Calculations on a surface Ru atom (bonded to 6 Al and 4 Ru, and to 2 C and Co of the adsorbate; 0.2 Å above the adsorbate-free surface's top heavy atom) beside intact adsorbed Co(CO)3(NO) on bare RuAl(110) surface (coverage 1.00 per nm²) with r2SCAN ΔSCF on r2SCAN+rVV10 geometries (remark: its lab check passed, but had no case like this; its calibration, in a metal, may not carry over; at best metastable, as a reacted form is lower) yield a Ru 3d5/2 BE (vs. E_F, one-point calibration to experiment) of 279.29 eV.
With r2SCAN ΔSCF on r2SCAN+rVV10 geometries, we obtain for a surface Ru atom (bonded to 9 Ru, and to Cl of the adsorbate; level with the adsorbate-free surface's top heavy atom; one of 6 alike) beside the adsorbed product of the step MoO2Cl* → MoO2* + Cl* (earlier: MoO2Cl2 dissociates at its bond to Cl) on uncovered (0001) face of ruthenium (coverage 0.99 per nm²) (remark: its lab check passed, but had no case like this; the product may have lower forms) a Ru 3d5/2 BE (vs. E_F, one-point calibration to experiment) of 279.74 eV, a Ru 3d5/2 CLS relative to the substrate component of -0.25 eV, a Ru 3d5/2 core-level shift excluding final-state screening, relative to the same line of the substrate of -0.19 eV and a core-hole screening contribution to the Ru 3d5/2 BE shift relative to the substrate signal of -0.06 eV.